Calculated properties

r²SCAN with spin–orbit coupling run on NbSb₂ (niobium antimonide) in C2/m, p-type conduction (remark: The undoped crystal's own electrons and holes change the coefficient by 10 μV/K or more up to 10²⁰ per cm³ at 300 K, up to 10²¹ at 600 K and up to 10²¹ at 900 K, and the second set's often at heavier doping and lower temperature too. Those values, of which some even have their sign reversed, hang on the overlap, and on giving electrons and holes the same relaxation time. HSE06 gives these bands no gap) finished: Seebeck coefficient at 900 K and a carrier concentration of 1e+18 cm⁻³ = -19 μV K⁻¹, Seebeck coefficient at 900 K and a carrier concentration of 1e+19 cm⁻³ = -18 μV K⁻¹, Seebeck coefficient at 900 K and a carrier concentration of 1e+20 cm⁻³ = -9 μV K⁻¹, Seebeck coefficient at 900 K and a carrier concentration of 1e+21 cm⁻³ = 57 μV K⁻¹
r²SCAN run on CaPd₂Si₂ (calcium palladium silicide) in I4/mmm finished: frequency-pressure slope of the highest phonon mode = 8.6 cm-1/GPa, Grüneisen parameter of the highest-frequency mode = 2.58, lowest mode Grüneisen parameter γi, excluding modes below 50 cm-1 = 1.35, bulk modulus of elasticity = 114 GPa
r²SCAN+U run on Ag2NiPdO4 in P2/m finished: average volume per atom = 12 Å³ per atom
r²SCAN run on NiO2 in P63mc finished: powder SHG coefficient = 5.19 pm/V, maximum second-order NLO coefficient d for co-polarized fundamental and SH waves = 6.03 pm/V, Miller coefficient = 0.006 pm/V